Calculated properties

| Compound | Space group | Case | Method | Remark | Result |
|---|---|---|---|---|---|
| Al8PAs5Sb2 | Pm | neutral Sb-on-As antisite (site 4 of 5), 48-atom cell | r2SCAN | - | average nearest-neighbor outward relaxation at the defect site 0.143 Å; largest displacement of a host atom 0.147 Å |
| IrCo<sub>5</sub> | Cm | neutral cobalt monovacancy (site 1 of 5), 36 atoms per supercell | PBEsol | - | average nearest-neighbor outward relaxation at the defect site -0.009 Å; largest displacement of a host atom 0.058 Å |
| Ta<sub>6</sub>Nb<sub>2</sub>CN<sub>3</sub> | P2/m | neutral tantalum monovacancy (site 3 of 3), 24 atoms per supercell | r2SCAN | - | average nearest-neighbor outward relaxation at the defect site 0.036 Å; largest displacement of a host atom 0.081 Å |
| FeSeO3F | P21/c | neutral Se-on-Fe antisite, 48-atom cell | r2SCAN | not the ground state | average nearest-neighbor outward relaxation at the defect site 0.051 Å; largest displacement of a host atom 0.386 Å |
| Zr3VC2 | P63/mmc | neutral C vacancy, 36-atom cell | r2SCAN | not the ground state | average nearest-neighbor outward relaxation at the defect site 0.093 Å |
| Ba<sub>8</sub>RhPt<sub>3</sub> | R-3m | neutral barium monovacancy (next to 2 Pt and 1 Rh), 24 atoms per supercell | r2SCAN | - | average nearest-neighbor outward relaxation at the defect site 0.146 Å; largest displacement of a host atom 0.389 Å |
| MgMn<sub>2</sub>SnO<sub>6</sub> | R3 | neutral tin-on-manganese antisite defect (site 1 of 2), 40 atoms per supercell | r2SCAN | - | average nearest-neighbor outward relaxation at the defect site 0.093 Å; largest displacement of a host atom 0.137 Å |
| HfTiN<sub>2</sub> | R3m | neutral hafnium-on-titanium antisite defect, 28 atoms per supercell | r2SCAN | - | average nearest-neighbor outward relaxation at the defect site 0.080 Å; largest displacement of a host atom 0.081 Å |
| Y4AuAsSe2 | P2/m | neutral Y vacancy (next to 2 As, 1 Au and 3 Se), 32-atom cell | r2SCAN | - | average nearest-neighbor outward relaxation at the defect site 0.010 Å; largest displacement of a host atom 0.128 Å |
| Sc<sub>6</sub>O | P-31m | neutral oxygen monovacancy, 28 atoms per supercell | r2SCAN | - | average nearest-neighbor outward relaxation at the defect site 0.075 Å; largest displacement of a host atom 0.098 Å |
| Ga<sub>6</sub>N<sub>3</sub>P<sub>2</sub>As | Pm | neutral phosphorus monovacancy (site 1 of 2), 24 atoms per supercell | r2SCAN | - | average nearest-neighbor outward relaxation at the defect site -0.177 Å; largest displacement of a host atom 0.387 Å |
| Ga2SbBi | P-4m2 | neutral Ga-on-Sb antisite, 32-atom cell | r2SCAN | - | average nearest-neighbor outward relaxation at the defect site -0.190 Å; largest displacement of a host atom 0.195 Å |
| MgLaCoAl<sub>2</sub> | P4/mmm | neutral aluminum-on-lanthanum antisite defect, 30 atoms per supercell | r2SCAN | - | average nearest-neighbor outward relaxation at the defect site -0.256 Å; largest displacement of a host atom 0.292 Å |
| Si<sub>3</sub>C | Cmcm | neutral carbon monovacancy, 32 atoms per supercell | r2SCAN | - | average nearest-neighbor outward relaxation at the defect site -0.193 Å; largest displacement of a host atom 1.321 Å |
| In3Al3P2As4 | P3m1 | neutral P-on-As antisite (site 4 of 4), 48-atom cell | HSE06 | - | average nearest-neighbor outward relaxation at the defect site -0.056 Å; largest displacement of a host atom 0.070 Å |
| Sr<sub>6</sub>IrPt | P-31c | neutral strontium monovacancy, 32 atoms per supercell | r2SCAN | - | average nearest-neighbor outward relaxation at the defect site 0.189 Å; largest displacement of a host atom 0.399 Å |
| Sr<sub>2</sub>Rh<sub>4</sub>Sn<sub>3</sub>Sb | P-4m2 | neutral rhodium monovacancy (site 1 of 3), 30 atoms per supercell | r2SCAN | - | average nearest-neighbor outward relaxation at the defect site -0.158 Å; largest displacement of a host atom 0.179 Å |
| Ga<sub>2</sub>Te<sub>3</sub> | Cm | neutral tellurium monovacancy (2-fold site), 35 atoms per supercell | PBEsol | - | average nearest-neighbor outward relaxation at the defect site -0.529 Å; largest displacement of a host atom 0.689 Å |
| Mg<sub>3</sub>Y<sub>3</sub>PdGa<sub>2</sub> | P31m | neutral magnesium-on-gallium antisite defect, 27 atoms per supercell | r2SCAN | - | average nearest-neighbor outward relaxation at the defect site 0.097 Å; largest displacement of a host atom 0.117 Å |
| Pb<sub>3</sub>Bi<sub>2</sub>S<sub>6</sub> | P-1 | neutral sulfur monovacancy (site 1 of 7), 44 atoms per supercell | r2SCAN | - | average nearest-neighbor outward relaxation at the defect site -0.106 Å; largest displacement of a host atom 0.160 Å |
| PrCoGe | P4/nmm | neutral praseodymium monovacancy, 24 atoms per supercell | PBEsol | doubtful | average nearest-neighbor outward relaxation at the defect site -0.037 Å; largest displacement of a host atom 0.074 Å |
| Ag2Ti2HfS6 | P-31m | neutral S-on-Ag antisite, 33-atom cell | r2SCAN | - | average nearest-neighbor outward relaxation at the defect site 0.122 Å; largest displacement of a host atom 0.567 Å |
| TaW2Mo | Fm-3m | neutral W vacancy, 32-atom cell | r2SCAN | - | average nearest-neighbor outward relaxation at the defect site -0.049 Å; largest displacement of a host atom 0.107 Å |
| Hf<sub>2</sub>Mo<sub>3</sub>Cr | R-3m | neutral molybdenum-on-chromium antisite defect, 24 atoms per supercell | r2SCAN | - | average nearest-neighbor outward relaxation at the defect site 0.045 Å; largest displacement of a host atom 0.046 Å |
| Ta2W4CN5 | P3m1 | neutral N vacancy (site 5 of 5), 48-atom cell | r2SCAN | - | average nearest-neighbor outward relaxation at the defect site -0.001 Å; largest displacement of a host atom 0.044 Å |
| HgZn<sub>5</sub>S<sub>3</sub>Se<sub>3</sub> | Pmm2 | neutral mercury-on-sulfur antisite defect (site 3 of 3), 24 atoms per supercell | r2SCAN | - | average nearest-neighbor outward relaxation at the defect site 0.072 Å; largest displacement of a host atom 1.338 Å |
| Zr<sub>2</sub>Cr<sub>3</sub>Si | P6<sub>3</sub>/mmc | neutral zirconium monovacancy, 36 atoms per supercell | r2SCAN | - | average nearest-neighbor outward relaxation at the defect site -0.015 Å; largest displacement of a host atom 0.296 Å |
| In<sub>6</sub>PAs<sub>5</sub> | R3 | neutral arsenic monovacancy (site 3 of 3), 48 atoms per supercell | r2SCAN | - | average nearest-neighbor outward relaxation at the defect site -0.159 Å; largest displacement of a host atom 0.496 Å |
| MgZn<sub>5</sub>S<sub>5</sub>Se | R3m | neutral zinc-on-selenium antisite defect, 48 atoms per supercell | HSE06 | - | average nearest-neighbor outward relaxation at the defect site 0.089 Å; largest displacement of a host atom 0.175 Å |
| HfZr<sub>2</sub>Pd | P4/mmm | neutral hafnium monovacancy, 32 atoms per supercell | r2SCAN | - | average nearest-neighbor outward relaxation at the defect site -0.050 Å; largest displacement of a host atom 0.214 Å |
| Ge4Si11C | Cm | neutral Si vacancy (site 7 of 11), 32-atom cell | PBEsol | - | average nearest-neighbor outward relaxation at the defect site -0.316 Å; largest displacement of a host atom 0.511 Å |
| Sc<sub>5</sub>Pd<sub>4</sub>Si<sub>6</sub> | C2/m | neutral silicon monovacancy (next to 2 Pd, 6 Sc and 1 Si), 30 atoms per supercell | r2SCAN | - | average nearest-neighbor outward relaxation at the defect site -0.018 Å; largest displacement of a host atom 0.192 Å |